First-principles data

| Compound | System | Theory | Remark | log10 of net reaction events per site per second at 150 °C, disregarding competing reactions | log10 of net reaction events per site per second at 250 °C, disregarding competing reactions | log10 of net reaction events per site per second at 350 °C, disregarding competing reactions | log10 of net reaction events per site per second at 450 °C, disregarding competing reactions |
|---|---|---|---|---|---|---|---|
| HfO2 (amorphous, 6.7 surface F per nm²) | reaction F* + Hf(NMe2)4 → NMe2* + HfF(NMe2)3 (Hf(NMe2)4 = tetrakis(dimethylamido)hafnium), 1.19 nm² cell, gas at 10 Pa | transition-state theory on HSE06-D3(BJ)//r²SCAN+rVV10 | r2SCAN+rVV10 missed its lab check on sticking probabilities; crowded by its periodic images; one patch of a glass that a learned potential made; the product can fall back, so it assumes a further step that takes 1 s; the slab has a lower form | -4.8 | -2.0 | 1.9 | 3.9 |